rev-vdW-DF2 gives the transition state for diffusion of B into the ferromagnetic Co(0001) surface (2.1 B atoms/nm², between its most stable site on the surface and that up to 2.15 Å deep) a largest displacement of a host atom of 0.34 Å and a strain energy of the host lattice of 1.43 eV.
rev-vdW-DF2 predicts that atomic carbon incorporated interstitially just below the (10-10)-oriented Ru surface (1.4 C atoms/nm², most stable site up to 2.15 Å deep) has a largest displacement of a host atom of 0.91 Å and a strain energy of the host lattice of 1.81 eV.
rev-vdW-DF2 predicts that the transition state for diffusion of C into the Nb(110) surface (1.6 C atoms/nm², between its most stable site on the surface and that up to 2.15 Å deep) has a largest displacement of a host atom of 0.38 Å and a strain energy of the host lattice of 0.71 eV.
rev-vdW-DF2 gives an adatom of hydrogen on the ScSi(010) surface terminated by scandium atoms (axes c < a < b, 1.7 H atoms/nm², most stable site) a largest displacement of a host atom of 0.22 Å and a strain energy of the host lattice of 0.32 eV.
rev-vdW-DF2 predicts that the N in-diffusion saddle point at the (110)-oriented Rh surface (1.6 N atoms/nm², between its most stable site up to 2.15 Å deep and that 2.15 to 4.3 Å deep) (remark: run without spin, though it may be magnetic) has a largest displacement of a host atom of 0.57 Å and a strain energy of the host lattice of 1.58 eV.
rev-vdW-DF2 predicts that atomic O on the Cu(110) surface (1.8 O atoms/nm², most stable site) has a largest displacement of a host atom of 0.13 Å and a strain energy of the host lattice of 0.11 eV.
rev-vdW-DF2 gives the transition state for diffusion of F into the Al-terminated γ-TiAl(110) surface (indices of the four-atom cell, 1.5 F atoms/nm², between its most stable site up to 2.15 Å deep and that 2.15 to 5 Å deep) a largest displacement of a host atom of 0.49 Å and a strain energy of the host lattice of 1.27 eV.
rev-vdW-DF2 predicts that the transition state for diffusion of C into the Al/Rh-terminated RhAl(110) surface (1.3 C atoms/nm², between its most stable site on the surface and that up to 2.15 Å deep) has a largest displacement of a host atom of 1.13 Å and a strain energy of the host lattice of 1.58 eV.
rev-vdW-DF2 predicts that S(ads) on the (Al,Sc)-terminated (111) face of Al3Sc (1.1 S atoms/nm², most stable site) has a largest displacement of a host atom of 0.12 Å and a strain energy of the host lattice of 0.14 eV.
rev-vdW-DF2 gives the atomic H adsorbate on the Ir(111) slab (the most weakly bound atom of an adsorbed layer of 15.5 H atoms/nm² (9 per cell), with the others left on the surface, most stable site) a largest displacement of a host atom (in the cell, from all its H atoms together) of 0.09 Å and a strain energy of the host lattice (in the cell, from all its H atoms together) of 0.15 eV.
rev-vdW-DF2 predicts that the transition state for diffusion of N into the stepped Mo(321) surface (1.8 N atoms/nm², between its most stable site up to 2.15 Å deep and that 2.15 to 4.3 Å deep) has a largest displacement of a host atom of 0.28 Å and a strain energy of the host lattice of 1.29 eV.
rev-vdW-DF2 gives hydrogen interstitial in the subsurface region of TaSi2(10-12) (Si-terminated) (1.0 H atoms/nm², most stable site up to 2.15 Å deep) a largest displacement of a host atom of 0.83 Å and a strain energy of the host lattice of 0.53 eV.
rev-vdW-DF2 gives atomic Cl on the Si-terminated tetragonal WSi2(112) surface (1.2 Cl atoms/nm², most stable site) a largest displacement of a host atom of 0.25 Å and a strain energy of the host lattice of 0.03 eV.
rev-vdW-DF2 gives atomic O on the Al-terminated θ-CuAl2(001) surface (the most weakly bound atom of an adsorbed layer of 9.6 O atoms/nm² (7 per cell), with the others left on the surface, most stable site) (remark: the layer reconstructs the surface, and other reconstructions may be lower) a largest displacement of a host atom (in the cell, from all its O atoms together) of 1.48 Å and a strain energy of the host lattice (in the cell, from all its O atoms together) of 3.49 eV.
rev-vdW-DF2 gives H absorbed interstitially just beneath the CoSi(100) surface with Co/Si termination (1.3 H atoms/nm², most stable site up to 2.15 Å deep) a largest displacement of a host atom of 0.10 Å and a strain energy of the host lattice of 0.16 eV.
rev-vdW-DF2 predicts that hydrogen interstitial in the subsurface region of NiSi2(111) (Si-terminated) (2.0 H atoms/nm², most stable site 2.58 to 5.16 Å deep) has a largest displacement of a host atom of 0.33 Å and a strain energy of the host lattice of 0.34 eV.